Simulation summary

Formula	Symmetry	Case	Theory	Remark	Result
amorphous InGaZnO4 (cooled at 270 K/ps)	-	O atom (of a hydroxyl; neighbours Zn at 2.03 Å (which has 4 O), Zn at 2.07 Å (4 O), In at 2.33 Å (6 O); H at 0.965 Å; 0.97 Å from the defect) at interstitial H (charge +1; as a hydroxyl; nearest metals Zn at 2.6 Å, Zn at 2.6 Å, Zn at 2.7 Å, In at 2.9 Å and Ga at 3.1 Å)	HSE06 on r²SCAN geometries	such values missed their lab check; a learned potential made the glass	C_Q(¹⁷O) -7.03 MHz; EFG tensor asymmetry 0.39
wurtzite-type GaN with lanthanum substituted on 25% of the cation sites	-	fully relaxed, single Ga36La12N48 SQS	DFT (r2SCAN)	not checked against measurements	electromechanical coupling coefficient k_t² 2.3 %
amorphous In-Ga oxide (In:Ga = 3:1)	-	Ga atom (bonded to 4 O; 2.86 Å from the defect) at an O vacancy (charge +2; the missing O was bonded to 2 In and 1 Ga; nearest metals In at 2.5 Å, In at 2.6 Å, Ga at 2.9 Å, Ga at 3.1 Å and In at 3.5 Å)	DFT (r2SCAN)	such values missed their lab check; a learned potential made the glass	⁷¹Ga QCC (C_Q) -9.1 MHz; EFG tensor asymmetry 0.80
wurtzite AlN doped with Ge (6.25% of cation sites), charge-compensated by cation vacancies (2.08% of cation sites)	-	stress-free, one Al44Ge3N48 SQS, most favourable unconstrained ferroelectric reversal path identified in a cell of 48 f.u.	r²SCAN+rVV10	-	volume per cation site at the transition state 21.21 Å3; c/a (TS) 1.614; calculated band gap (at the transition state) 3.09 eV
Cl-substituted β-Si3N4(10-10) (3.0 N nm⁻² removed from the bare surface, 3 Cl added per N removed)	-	surface unit cell of 1.32 nm²	r²SCAN+rVV10	a rebuilt layer, which a real surface needn't reach; from a provisional projection; this coverage is unstable against its neighbours, or a lower structure was missed	⟨ICOHP⟩ of intact Si–N back bonds, before modification, surface Si sites taking up 1 added Cl -9.72 eV; final-state average ICOHP of the unbroken back bonds to N of surface Si atoms having 1 added Cl neighbors -7.81 eV
diamond-cubic Ge	Fd-3m	Al on Ge's site next to interstitial O, at the measured lattice, charge -1, atom: Ge with 1 O at 1.76 Å and 3 Ge at 2.42 to 2.43 Å, 1.8 Å from the defect	r²SCAN ΔSCF	such values missed their lab check; one k-point can split like atoms by about 0.3 eV; it made Ge-O's shifts about four times too small	Ge 2p core-electron binding energy shift (ΔCEBE) relative to the pristine lattice -0.09 eV
Bi single atom on free-standing 1L h-BN with a four-atom vacancy cluster (one N plus three neighbours) terminated by 6 H, one per rim atom	-	in its adsorbed configuration	r²SCAN+rVV10	-	electrons lost by Bi according to Bader charge analysis 0.05 e; local magnetic moment on the Bi atom from Hirshfeld partitioning 2.73 Bohr magnetons; net spin moment 3 Bohr magnetons; nearest-neighbor Bi–H distance 3.17 Å; nearest-neighbor Bi–B distance 3.63 Å
SiHBr2* decomposition to SiHBr* + Br* on the Si termination of C49-TiSi2(021) in the a < c < b cell setting	-	-	harmonic transition-state theory on rev-vdW-DF2	this method missed its lab check on barriers; the surface itself rearranges; no saddle, as the path falls straight to the products	log₁₀ of the forward rate constant kf (s⁻¹) at 200 °C 11.9; log₁₀ of the forward rate constant kf (s⁻¹) at 300 °C 11.9; log₁₀ of the forward rate constant kf (s⁻¹) at 400 °C 12.0; log10(k_rev/s⁻¹) at 300 °C, per site at unit coverages 6.7
CH* on Mo(110)	-	-	rev-vdW-DF2	-	closest C(ads)–Mo(surf) contact 2.07 Å; d(C–H) in the adsorbate 1.10 Å
CH3C(C)CH3* on W(110)	-	-	optB88-vdW//rev-vdW-DF2	the same calculation in rev-vdW-DF2 missed its lab check	E_f (vs. CH4(g), H2(g)) 2.08 eV
threefold-coordinated Ga with a dangling bond, bonded to two As and one O, near the interface of Al2O3 on the Ga-terminated GaAs(001) surface	-	0.5 Å into the GaAs from interface 2, the lower cation-terminated (001) face of GaAs against Al2O3, total charge 0, reaction: Ga-H → bare Ga + H in a nearby bond	RPBE	one path at one site in one model; not checked against measurements	ETS − EIS 2.18 eV; reverse energy barrier 0.19 eV; reaction energy (negative = exothermic) 1.98 eV
H-capped Si(110) surface, one H per top-layer Si atom	-	reaction Si-H* + HfCl4 → Si-HfCl3* + HCl (ligand exchange on a hydrogen-ended surface), surface cell area 1.25 nm²	transition-state theory on ωB97M-V//r²SCAN+rVV10	not checked against measurements	log10 of the number of barrier crossings per second per free site from the gas at 1 Torr, 100 °C -22.6; log10 of the number of barrier crossings per second per free site from the gas at 1 Torr, 200 °C -17.4; log10 of the number of barrier crossings per second per free site from the gas at 1 Torr, 300 °C -14.0; log10 of the number of barrier crossings per second per free site from the gas at 1 Torr, 400 °C -11.6; log₁₀ of the first-order rate constant for reaction from the adsorbed state, in s⁻¹, at 100 °C -16.5; log₁₀ of the first-order rate constant for reaction from the adsorbed state, in s⁻¹, at 200 °C -10.2
hydroxylated α-cristobalite SiO2(101) (4.9 OH/nm², single silanols)	-	etch step (*O)2SnF2 + HF(g) + H2O(g) → (*O)SnF3···*OH + H2O(g) (HF adding across the Sn-O back bond, with H2O as the proton's relay; once the site has reacted with 1 HF; Sn in place of the reacting Si atom; the site also has a dative bond to *OH), 1.63 nm² supercell	r²SCAN+rVV10	this method missed its lab check on barriers; a barrierless path may exist; a higher saddle may lie on the way; the product is barely a minimum; the saddle covers only a later part of the step; the saddle covers only part of the step	Ea,rev (from adsorbed products) 0.01 eV
bulk solid phase of CuI	F-43m	etch reaction CuI(s) + HNMe2(g) → Cu(NMe2)(g) + HI(g)	r²SCAN+rVV10	-	overall reaction energy, normalized per atom removed 4.56 eV
amorphous HfO2 surface bearing 6.7 OH groups per nm²	-	reaction O-H* + HfI4 → O-HfI3* + HI at a full inhibitor layer of aniline (bound by aniline + OH* → C6H6N* + H2O; 4.2 per nm²), less one molecule per cell,, supercell area 1.19 nm², p_gas = 10 Pa	transition-state theory on r²SCAN+rVV10	not checked against measurements; one patch of a glass that a learned potential made; with estimated vibrations	log10 of the net turnover frequency in s⁻¹ at 150 °C, neglecting competing reactions -5.1; log10 of the net turnover frequency in s⁻¹ at 250 °C, neglecting competing reactions -4.5; log10 of the net turnover frequency in s⁻¹ at 350 °C, neglecting competing reactions -4.1
amorphous indium gallium zinc oxide with an atomic ratio of In:Ga:Zn = 3:1:1	-	O atom (bonded to 4 In at 2.11 to 2.36 Å), pristine, quenched model 1	r²SCAN with semicore states	such values missed their lab check; a learned potential made the glass	C_Q(¹⁷O) 2.90 MHz
amorphous indium gallium zinc oxide with an atomic ratio of In:Ga:Zn = 1:3:6	-	Zn atom (neighbours O at 1.91, 1.98, 2.00 and 2.09 Å; nearest metal Ga at 2.76 Å; 3.48 Å from the defect) at interstitial H (charge 0; as H on metal; nearest metals Zn at 1.8 Å, Zn at 1.8 Å, Ga at 2.4 Å, Ga at 2.7 Å and Zn at 3.0 Å)	DFT (r2SCAN)	a learned potential made the glass; the structure isn't a minimum in HSE06; this form is never the stable one in HSE06	local s spin magnetization inside the PAW sphere -0.001 electrons; p-electron spin moment of the atom within its PAW sphere -0.001 electrons; local d spin magnetization in the PAW sphere 0.004 electrons
substrate-free 1L 2H-MoS2 containing an intralayer C interstitial	-	-	hybrid DFT (HSE06)	a charge is only barely stable	q at EF = E_VBM + Eg/2 0.00 e; maximum stable charge state 2 e; lower end of the range of stable charges 0.00 e
shorted BaTiO3 FeCAP (P4mm phase, (001) orientation) with RuO2-terminated SrRuO3(001) on both sides	-	17 cation planes thick, ending in BaO, cubic perovskite SrRuO3 strained to fit the film, abrupt single-domain model, with Sr in place of all the outermost cations at its top interface, at the top electrode	spin-polarized r²SCAN+rVV10 on geometries relaxed without spin	the same calculation in r2SCAN+rVV10 missed its lab check; sensitive to spin; includes any change in the interface's bonding	electron barrier change ΔΦn upon polarization switching (away from the electrode minus toward it) 0.79 eV
rutile tin(IV) oxide	-	V_O, defect charge +2, concentration 1e20 cm⁻³, carrier-phonon scattering not included	HSE06 (partly with r²SCAN force constants) + T-matrix and Boltzmann transport	the same calculation in r2SCAN missed its lab check on dopants that give free carriers; the defect's scattering is probably a little low; a lower structure may have been missed; this charge state may not be the stable one	mean phonon relaxation rate due to defect scattering at 1.5 THz 2.2 ns⁻¹; mean phonon relaxation rate due to defect scattering at 2 THz 8.7 ns⁻¹; mean phonon relaxation rate due to defect scattering at 3 THz 51 ns⁻¹; mean phonon relaxation rate due to defect scattering at 4 THz 55 ns⁻¹; mean phonon relaxation rate due to defect scattering at 6 THz 77 ns⁻¹; mean phonon relaxation rate due to defect scattering at 8 THz 93 ns⁻¹
amorphous In-Ga-Zn oxide (In:Ga:Zn = 1:1:2)	-	Zn atom (neighbours O at 1.92, 1.94 and 1.96 Å; nearest metal Zn at 2.75 Å; 1.72 Å from the defect) at an O vacancy (charge +1; the missing O was bonded to 2 In and 2 Zn; nearest metals Zn at 1.7 Å, In at 2.3 Å, In at 2.8 Å, Zn at 3.1 Å and Ga at 3.1 Å)	LAK on r²SCAN geometries	not checked against measurements; a learned potential made the glass; it may ionize in a larger cell; the isotropic part lacks core polarization; this form is never the stable one in HSE06	isotropic value of the ⁶⁷Zn hyperfine A tensor 195 MHz; ⁶⁷Zn HFC tensor principal value of least magnitude 185 MHz; intermediate-magnitude principal value of the ⁶⁷Zn hyperfine tensor 187 MHz; principal value of A(⁶⁷Zn) with the largest magnitude 215 MHz
YAuIn	P-62m, hexagonal	r2SCAN-optimized geometry	HSE06 + Boltzmann transport with a constant mean free path	the same calculation in r2SCAN missed its lab check; so anisotropic that a polycrystal's value can lie far from the mean	apparent carrier density 1/(e·abs(⟨RH⟩)) at 295 K 0.352 ×10²² cm⁻³
F_O in amorphous In-Ga-Zn-O (In:Ga:Zn = 2:1:1)	-	O site, host d(O–In) = 2.10, 2.17, 2.19, 2.38 Å, EF = E_CBM, μ = ½E(F2) and ½E(O2)	DD-PBE0	a learned potential made the glass; not checked against measurements; one site in one model; the ion has left its site, so it's more like an interstitial near a neutral vacancy	formation energy of the defect in the -1 charge state 0.35 eV
interstitial F in amorphous In-Ga oxide (In:Ga = 1:1)	-	at a site where it rests at charge -1 as a fluoride ion, with F bonded to In at 2.14 Å, Fermi level at the conduction band minimum, against ½F2	DFT (r2SCAN)	a learned potential made the glass; not checked against measurements; one site in one model	formation energy of the defect in the -1 charge state -3.09 eV